First-principles data

| Formula | Symmetry | Case | Theory | Remark | Result |
|---|---|---|---|---|---|
| 4H-silicon carbide | - | chlorine atom occupying a carbon lattice site (ClC), h configuration on the C sublattice, M(q = +3) = 0 μ_B, M(q = +2) = 1 μ_B, with the q = +3 state metastable | hybrid DFT (HSE06) | other motions may carry the capture; the carrier moves to other atoms on the way, and a lower barrier may exist; such barriers missed their lab check, and real ones can be far lower | Marcus capture barrier (electron capture at charge +3) 0.41 eV |
| amorphous In-Ga-Zn oxide (In:Ga:Zn = 2:1:1) | - | Zn atom (neighbours O at 1.96, 1.97, 2.00 and 2.04 Å; nearest metal Zn at 2.71 Å; 4.6 Å from the defect) at an O vacancy (charge +1; the missing O was bonded to 2 In and 1 Ga; nearest metals In at 1.9 Å, Ga at 2.2 Å, In at 2.2 Å, Zn at 3.8 Å and In at 3.9 Å) | LAK on r2SCAN geometries | not checked against measurements; a learned potential made the glass; the isotropic part lacks core polarization; this form is never the stable one in HSE06 | isotropic ⁶⁷Zn hyperfine coupling 4.8 MHz; principal ⁶⁷Zn hyperfine value (smallest in size) 4.1 MHz; principal ⁶⁷Zn hyperfine value (middle in size) 4.4 MHz; principal ⁶⁷Zn hyperfine value (largest in size) 5.9 MHz |
| SiO2/Si(001) interface | - | Si dangling bond (backed by three Si, a model of the Pb1 centre) with B in place of the Si near the interface, 0.7 Å from interface 2 on the Si side | hybrid DFT (HSE06) | one site in one model; this method missed its lab check | transition level above valence band of Si (0/-1) 0.94 eV |
| OH⁻ + BF fragmentation channel in DEA to gaseous BF(OH) | - | - | CCSD(T)//ωB97X-D3(BJ) | not checked against measurements | thermochemical threshold energy at 0 K 2.13 eV |
| gas-phase reaction GaBr → Ga + Br | - | - | PBE0-D3(BJ) | - | Ga-Br distance to the leaving ligand in the reactant 2.367 Å; total Wiberg-Mayer bond order to the leaving ligand 1.15; relaxed force constant of the bond that breaks 148 N/m; Bader charge on the leaving ligand in the reactant -0.61 e; electronic dissociation energy to unrelaxed fragments 422 kJ/mol |
| Pca2₁ ZrO2 with 12.5% Sb on cation sites, compensated by vacancies on 3.12% of O sites | - | zero stress, single Zr28Sb4O62 SQS, homogeneous polarization switching via the tetragonal phase | r2SCAN+rVV10 | not checked against measurements | energy of the reversed state relative to the start, with the dopants left in place 25.7 meV per formula unit; spontaneous polarization (half the charge switched along c) 36.2 μC/cm² |
| N-doped tetragonal (P42/nmc) Hf0.5Zr0.5O2 with N on 3.12% of anion sites and charge-compensating O vacancies on 1.56% of O sites | - | stress-free, Hf16Zr16O61N2 SQS supercell, one configuration | HSE06 on r2SCAN+rVV10 geometries | the same calculation in r2SCAN+rVV10 missed its lab check | energy relative to the polar Pca21 phase 33.1 meV per formula unit |
| bare Co(0001) | - | MoCl5 adsorbed on a full inhibitor layer of (dimethylamino)trimethylsilane (bound by SiMe3(NMe2) → SiC5H14N* + ½ H2; 2.0 per nm²), 1.47 nm² cell | transition-state theory on rev-vdW-DF2//r2SCAN+rVV10 | not checked against measurements; the inhibitors move aside, over an unknown barrier; with estimated vibrations | Arrhenius activation energy of molecular desorption (400 °C) 3.85 eV; log10 of the rate constant of molecular desorption in s⁻¹ (250 °C) -19.2; log10 of the rate constant of molecular desorption in s⁻¹ (400 °C) -10.9; log10 of the rate constant of molecular desorption in s⁻¹ (550 °C) -5.7 |
| a Si dangling bond (backed by two Si and one O) near the interface of HfO2/SiO2 on Si(001) | - | 0.6 Å into the Si from interface 1, the upper (001) face of Si against SiO2, total charge 0, reaction: Si-H → bare Si + H on a nearby anion | r2SCAN + harmonic transition-state theory | one path at one site in one model; only H's modes are counted; no tunnelling; the same calculation in HSE06 missed its lab check | kinetic isotope effect on the forward rate, hydrogen over deuterium (at 125 °C) 0.7; kinetic isotope effect on the forward rate, hydrogen over deuterium (at 400 °C) 0.9 |
| molybdenite (molybdenum disulfide) | #194 | carbon atom occupying a sulfur lattice site paired with a carbon atom occupying a sulfur lattice site (CS–CS), 2H polytype, at the measured lattice, charge -2, atom: C with 1 C at 1.66 Å and 3 Mo at 2.03 Å, part of the defect | DFT (r2SCAN) | - | Bader charge of C (ground state) -0.83 e |
| α-cristobalite SiO2(101) with 4.9 single silanols per nm² | - | band of the rock of CH3 bonded to Si (mixed with the antisymmetric Si-C stretch of CH3 bonded to Si; the 4th highest in wavenumber of 4 such; one mode per cell) at the reacting site after the step O-H* + SiMe3Cl → O-SiMe2Cl* + CH4, 1.6 nm² cell | r2SCAN+rVV10 | not checked against measurements; the product may have lower forms | infrared intensity (per cell, field normal to the surface) 0.5 km/mol |
| β-silicon nitride | - | titanium in an interstitial position (Ti_i), μ_tot(q = +1) = 3 μB, μ_tot(q = 0) = 2 μB | HISS | one charge is never the lowest (negative U); this method missed its lab check | transition level above valence band (+1/0) 5.94 eV; transition level below conduction band (+1/0) 0.69 eV |
| amorphous InGaZnO4 (cooled at 270 K/ps) | - | O atom (bonded to 1 In and 2 Ga; 3.81 Å from the defect) at interstitial H (charge -1; as a hydroxyl; nearest metals Ga at 2.3 Å, Ga at 2.8 Å, In at 3.3 Å, In at 3.3 Å and In at 3.6 Å) | DFT (r2SCAN) | not checked against measurements; a learned potential made the glass; metals trap two of the electrons, and in HSE06 such forms are almost never as stable as charge +1; without the cell's charged background, about 0.2 eV higher per unit of positive charge; with the core hole its sign may differ | initial-state O 1s binding-energy shift (relative to its element's mean in the defect-free film) -0.27 eV; initial-state O 1s binding-energy shift (relative to the same atom without the defect) -0.04 eV |
| amorphous WO3 with an OH density of 4.1 nm⁻², as a model of native W oxide | - | reaction [C2H5O]* + MoO2Cl2 → Cl* + [C2H5O]MoO2Cl at a full inhibitor layer of ethanol (bound by EtOH + OH* → C2H5O* + H2O; 3.4 per nm²), surface cell area 1.46 nm² | r2SCAN+rVV10 | not checked against measurements; from a constrained structure, not a true saddle; one patch of a glass that a learned potential made; the products lie above the transition state | transition-state energy (relative to the separated reactants) 1.32 eV |
| a-In–Ga–Zn–O with cation ratio In:Ga:Zn = 5:1:3 | - | O atom (bonded to 2 In, 1 Ga and 1 Zn; 2.54 Å from the defect) at interstitial H (charge -1; as H on metal; nearest metals In at 1.8 Å, Ga at 2.0 Å, Ga at 2.6 Å, Zn at 2.8 Å and In at 3.4 Å) | DFT (r2SCAN) | such values missed their lab check; a learned potential made the glass; usually not the lowest form at this charge | quadrupole coupling C_Q of ¹⁷O 2.62 MHz; field-gradient asymmetry η 0.39 |
| Ru⁺ + S⁻ ion-pair channel in gas-phase electron–RuS collisions | - | - | CCSD(T)//ωB97X-D3(BJ) | not checked against measurements; includes a large, rough spin-orbit shift; an atom's spin-orbit lowering may be too small | thermochemical threshold energy at 0 K 9.18 eV |
| initially clean GaN(10-10) after adsorption of 18.3 F atoms per nm² | - | reaction 1/2 F2(g) → F(surface), 0.99 nm² supercell | RPBE//r2SCAN+rVV10 | not checked against measurements; a rebuilt layer, which a real surface needn't reach | mean reaction energy (from zero up to this coverage) -2.84 eV; mean reaction energy (from 12.2 per nm² up to this coverage) -2.59 eV |
| gaseous SeMe(iPr)⁻ | - | doublet, in loosely held pieces, anion of: isopropyl(methyl)selenium | ωB97X-D3(BJ) | the ion is at best metastable | zero-point energy 3.421 eV |
| sapphire (alumina) | - | carbon atom occupying an oxygen lattice site (CO), charge +1, spin 1/2, about C1 symmetry, nucleus: O with 4 Al at 1.83 to 1.99 Å, 2.51 Å from the atom with the most spin | hybrid DFT (HSE06) | this charge is never the stable one | net p spin on the atom (in its PAW sphere) 0.047 electrons |
| Cu (copper) | #225 | carbon in an interstitial position (C_i) | DFT (r2SCAN) | - | relaxation volume (216-site supercell) 9.6 Å³; distance from the defect atom to the nearest Cu atom 1.91 Å; Bader charge of the C defect atom -1.01 e |
| two-atom system of uncharged Ti and I in free space | - | most stable electronic state found, E = 0 for the dissociated atoms | scalar-relativistic ωB97M-V | not checked against measurements | interaction energy (0.25 Å apart) 11742.5 eV; interaction energy (0.3 Å apart) 7558.4 eV; interaction energy (0.35 Å apart) 5106.3 eV; interaction energy (0.4 Å apart) 3592.3 eV; interaction energy (0.45 Å apart) 2614.4 eV; interaction energy (0.5 Å apart) 1938.8 eV |
| Re(O)H⁻ + O dissociation channel of electron attachment to an isolated ReO2H molecule | - | - | CCSD(T)//ωB97X-D3(BJ) | not checked against measurements; a ground state's spin is unsure | thermochemical threshold energy at 0 K 5.46 eV |
| the aqueous cleavage of the Si-Si bond of Si(SiH3)F2-SiH3 (a cluster model of silicon) by water | - | 3 further explicit waters, in pure water, associative path | DLPNO-CCSD(T)/CBS//B3LYP-D4 plus ωB97M-V/SMD solvation | this method missed its lab check | Gibbs energy barrier at 25 °C (largest rise from the reactants or any minimum reached first) 96.7 kJ/mol; log10 of the Eyring rate per bond in s⁻¹ (25 °C, in pure water) -4.2 |
| Sb adatom on free-standing O-doped 1H-MoS2 monolayer (one upper-face S replaced by O) | - | adsorbed state reached from the upper face, periodic substrate layer of 81 atoms | HSE06+rVV10 on r2SCAN+rVV10 geometries | - | highest filled level relative to the vacuum (on the atom's side) -5.66 eV; lowest empty level relative to the vacuum (on the atom's side) -4.32 eV |
| TaN | P-6m2 | free-standing 1.17 nm thick (11-20) film, 8 atomic layers, 300 K, current along [0001], by projection on atomic spheres | DFT (r2SCAN) | magnetic here, unlike the bulk, perhaps spuriously; functionals differ widely on its moments; another spin state competes | share of the ballistic conductance (layer 1 from the top, Ta/N) 27.7 %; share of the ballistic conductance (layer 2 from the top, Ta/N) 13.1 %; share of the ballistic conductance (layer 3 from the top, Ta/N) 5.4 %; share of the ballistic conductance (layer 4 from the top, Ta/N) 3.8 %; share of the ballistic conductance (layer 5 from the top, Ta/N) 3.7 %; share of the ballistic conductance (layer 6 from the top, Ta/N) 5.4 % |
| NaCl-type tin antimonide | - | after r2SCAN structural relaxation | LAK + Boltzmann transport with a constant relaxation time | the same calculation in r2SCAN missed its lab check on Hall coefficients for a constant mean free path; without dispersion, so weakly bound layers or chains may lie too far apart | ordinary weak-field Hall coefficient at 295 K (negative if electron-like) -1.87 ×10⁻¹⁰ m³/C |
| planar-constrained hexagonal h-Al0.67Sc0.33N with 8.33% of the cations replaced by Ga | - | film constrained in plane to the (0001) net of the wurtzite phase, equibiaxial strain +2%, alloy modeled by one Al28Sc16Ga4N48 SQS | HSE06 on r2SCAN+rVV10 geometries | not checked against measurements | highest filled level relative to the wurtzite film's (aligned at the anions) 1.03 eV; lowest empty level relative to the wurtzite film's (aligned at the anions) -0.35 eV |
| reaction 2 Ni(tmeda)Cl2(g) + 8 SiHCl3(g) → Ni2Si(s) + 2 tmeda(g) + 7 SiCl4(g) + 4 H2(g) | - | tmeda: tetramethylethylenediamine | ωB97M-V with measured sublimation enthalpies and rev-vdW-DF2's formation energy of the solid | this method missed its lab check | reaction enthalpy at 298 K -2.39 eV |
| baddeleyite-type hafnium oxide | - | hydrogen in an interstitial position paired with nitrogen in an interstitial position (H_i–N_i), charge state 0 | DFT (r2SCAN) | - | Bader charge of O (one atom 2.6 Å from the defect's centre) -1.35 e; Bader charge of Hf (one atom 2.7 Å from the defect's centre) 2.64 e; Bader charge of O (mean over 2 atoms 2.8 Å from the defect's centre) -1.33 e; Bader charge of Hf (mean over 2 atoms 2.9 Å from the defect's centre) 2.65 e; Bader charge of O (one atom 2.9 Å from the defect's centre) -1.29 e; Bader charge of Hf (one atom 3.0 Å from the defect's centre) 2.63 e |
| SiH2CH3 adsorbed on the ScSi (010) face terminated by scandium and silicon (c axis shortest, b axis longest) | - | - | rev-vdW-DF2 | this method missed its lab check; the program warned about an electronic state | formation energy (against CH4(g), SiH4(g) and H2(g)) -0.66 eV |
| gaseous GaMe2(PH3) | - | name: dimethyl(phosphine)gallium | ωB97M-V without VV10//ωB97X-D3(BJ) | not checked against measurements | mean static electronic polarizability 15.6 Å³ |
| gas-phase reaction [InEtCl2]2 → 2 InEtCl2 | - | - | a collision-limit estimate on ωB97M-V//PBE0-D3(BJ) | not checked against measurements | log10 of an upper bound on the high-pressure rate constant in s⁻¹ (200 °C) 4.6; log10 of an upper bound on the high-pressure rate constant in s⁻¹ (300 °C) 7.3; log10 of an upper bound on the high-pressure rate constant in s⁻¹ (400 °C) 9.2 |